First-principles data

| Compound | System | Method | Remark | Calculated band center of the As s-derived in-gap state above the valence band edge [eV] | Calculated lower edge of the As s gap level relative to the VBM [eV] | Calculated energy of the top of the As s gap level above Ev [eV] | Occupancy of the As s gap level [%] | Share on As of the As s level in the gap [%] |
|---|---|---|---|---|---|---|---|---|
| β-phase Ga2O3 (C2/m) doped on Ga sites to As/(As + Ga) = 1.67 at.% (6.3×10²⁰ As atoms/cm³) | periodic array of neutral dopants, site beside 6 O, at the undoped r2SCAN lattice, site symmetry m, no spin-orbit coupling | DFT-r2SCAN | not checked against measurements; another form is close in energy, and other methods may prefer it | 1.55 | 1.49 | 1.57 | 100 | 28 |